Calculated properties

Task: estimate the r2SCAN+rVV10 result for Ca8Bi5Te (I-4).
Answer: plasma energy 1.62 eV, Fermi-surface rms average of v_F 2.65 ×10⁵ m/s and product of resistivity and mean free path 54.3 ×10⁻¹⁶ Ω m²

Task: estimate the r²SCAN result for ScZr2Co (Pnma).
Answer: N(E_F) 0.88 per eV per atom

Task: estimate the r²SCAN result for Ti6FeCo (I4/mmm).
Answer: L* 78, color coordinate a* 0.00, CIE 1976 b* coordinate 2 and C* value in CIELAB color space 2

Task: estimate the r²SCAN result for Ca7Ni4Sn13 (P4/m).
Answer: maximum ρλ over the transport axes 47.2 ×10⁻¹⁶ Ω m²